With HSE06, we obtain for Al7As16BeGa7Pb (space group C2) a volume of 23.0 Å³/atom.
Calculations on As22InMoSe24Te12 (space group P1) with r2SCAN+rVV10 yield an energy of formation of -0.12 eV/atom.
Calculations on BaPtGaO (space group P4/nmm) with r2SCAN yield a volume of 19.3 Å³/atom.
With HSE06, we obtain for O2SrTl2 (space group P63mc) a theoretical band gap of 2.46 eV.
With HSE06, we obtain for HP-O9P2V2 a theoretical least direct gap of 3.63 eV.
With r2SCAN+rVV10, we obtain for Ge28Sb3 (space group R3m) a volume of 23.6 Å³/atom.
Calculations on In2PbTe4 (space group R-3m) with HSE06+D3 yield a theoretical band gap of 0.73 eV.
Calculations on Bi4CrLaO32V5W3 (space group P1) with HSE06 yield a theoretical band gap of 2.59 eV.
Calculations on CoNi2 (space group P63/mmc) with r2SCAN yield an energy of formation of 0.01 eV/atom.
Calculations on Al7InMn3SrTe16 (space group P1) with HSE06 yield a theoretical least direct gap of 2.19 eV, a density of 4.59 g/cm³ and an energy above competing phases of 54 meV/atom.
With r2SCAN+U, we obtain for GaMoO3 (space group C2/c) a volume of 13.0 Å³/atom.
With r2SCAN, we obtain for Hg (space group R-3m) an energy of formation of 0.00 eV/atom.